{"formula": "YbAl2Ge2(10-10) surface", "sg": "No. 164", "case": "half a layer of Yb termination above AlGe", "xc": "r2SCAN", "outward shift δz of outer Yb atoms with respect to mid-slab [Å]": -0.27}
{"formula": "TmAu2", "sg": "I4/mmm", "case": "(001) surface, ending in Au over Tm", "xc": "r2SCAN", "outward shift δz of outer Au atoms with respect to mid-slab [Å]": -0.01}
{"formula": "monoclinic double perovskite Sr2CoWO6(0 1 0) surface", "case": "O termination above O", "xc": "r²SCAN+U", "outward shift δz of outer O atoms with respect to mid-slab [Å]": -0.16}
{"formula": "CaZn2F6(10-10) surface", "sg": "No. 162", "case": "half a layer of CaF2 termination above Zn", "xc": "r2SCAN", "outward shift δz of outer F atoms with respect to mid-slab [Å]": -0.05, "outward shift δz of outer Ca atoms with respect to mid-slab [Å]": -0.58}
{"formula": "Co3Ni", "sg": "Pm-3m", "case": "(111) surface, ending in Co3Ni over Co3Ni", "xc": "r2SCAN", "outward shift δz of outer Co atoms with respect to mid-slab [Å]": -0.07, "outward shift δz of outer Ni atoms with respect to mid-slab [Å]": 0.01}
{"formula": "EuPdCd(0 0 1) surface", "sg": "No. 62", "case": "Eu termination above Pd", "xc": "r2SCAN", "outward shift δz of outer Eu atoms with respect to mid-slab [Å]": -0.06}
{"formula": "antiperovskite Fe3SnC", "sg": "Pm-3m", "case": "(110) surface, ending in half a plane of Fe over FeSnC", "xc": "r2SCAN", "outward shift δz of outer Fe atoms with respect to mid-slab [Å]": -0.35}
{"formula": "RhRuS4(0 1 0) surface", "sg": "No. 14", "case": "2 S termination above RhRu", "xc": "r2SCAN", "outward shift δz of outer S atoms with respect to mid-slab [Å]": -0.02}